Simulation summary

the gas-phase ion-pair formation e⁻ + Ge(hmds)(OH) → Ge(OH)⁺ + hmds⁻ + e⁻, hmds: bis(trimethylsilyl)amido; PBE0-D3(BJ)//ωB97X-D3(BJ) (remark: not checked against measurements); thermochemical threshold energy at 0 K 8.29 eV
gas-phase ion-pair formation e⁻ + ScCl2(OtBu) → ScCl2⁻ + OtBu⁺ (rearranged) + e⁻; r2SCAN-D4//ωB97X-D3(BJ) (remark: not checked against measurements); thermochemical threshold energy at 0 K 9.61 eV
gas-phase dissociative ionization e⁻ + MnCp(C2H4)(CO)2 → Mn(C2H4)(CO)2 + Cp⁺ + 2 e⁻; ωB97M-V//ωB97X-D3(BJ) (remark: not checked against measurements; the double hybrid and the other functionals disagree); thermochemical threshold energy at 0 K 11.99 eV
gas-phase ion-pair formation e⁻ + Pt(OH)(Me-amd) → Pt(Me-amd)⁺ + OH⁻ + e⁻, Me-amd: N,N'-dimethylacetamidinato; ωB97M-V//ωB97X-D3(BJ) (remark: not checked against measurements); thermochemical threshold energy at 0 K 8.64 eV
the gas-phase dissociative ionization e⁻ + V(NtBu)Br3 → VBr3⁺ + NtBu + 2 e⁻; PBE0-D3(BJ)//ωB97X-D3(BJ) (remark: not checked against measurements; the double hybrid and the other functionals disagree); thermochemical threshold energy at 0 K 12.61 eV
gas-phase ion-pair formation e⁻ + VCl3(NHtBu) → VCl2(NHtBu)⁺ + Cl⁻ + e⁻; ωB97M-V//ωB97X-D3(BJ) (remark: not checked against measurements); thermochemical threshold energy at 0 K 7.67 eV
the gas-phase dissociative electron attachment e⁻ + NbF5(NMe3) → NbF4(NMe3) + F⁻; PBE0-D3(BJ)//ωB97X-D3(BJ) (remark: not checked against measurements); thermochemical threshold energy at 0 K 1.99 eV
gas-phase ion-pair formation e⁻ + BH(tBu)2 → B(tBu)2⁺ + H⁻ + e⁻; ωB97M-V//ωB97X-D3(BJ) (remark: not checked against measurements); thermochemical threshold energy at 0 K 9.05 eV
process TeH(NiPr2)(g) + e⁻ → Te(NiPr2)(g) + H⁺(g) + 2e⁻; B2GP-PLYP-D3(BJ)//ωB97X-D3(BJ) (remark: not checked against measurements); thermochemical threshold energy at 0 K 15.89 eV
the gas-phase dissociative ionization e⁻ + Ti(MeCp)H3 → Ti(MeCp)H2⁺ (rearranged) + H + 2 e⁻; CCSD(T)//ωB97X-D3(BJ) (remark: not checked against measurements; some of this molecule's thresholds have a large triples correction); thermochemical threshold energy at 0 K 8.98 eV
gas-phase dissociative electron attachment e⁻ + MoO2H(iPr-amd) → MoO2H⁻ + iPr-amd, iPr-amd: N,N'-diisopropylacetamidinato; PBE0-D3(BJ)//ωB97X-D3(BJ) (remark: not checked against measurements); thermochemical threshold energy at 0 K 2.36 eV
the gas-phase dissociative ionization e⁻ + Co(acac)(CO) → Co(CO) + acac⁺ (rearranged) + 2 e⁻, acac: acetylacetonato; B2GP-PLYP-D3(BJ)//ωB97X-D3(BJ) (remark: not checked against measurements); thermochemical threshold energy at 0 K 13.25 eV